DFT results

Q: What does PBEsol give for a (001)-oriented Cu6Ni surface (No. 12) (film 22.5 angstroms in thickness)?
A: The density of states within about 0.2 eV of the Fermi level is 0.416 states/eV per atom.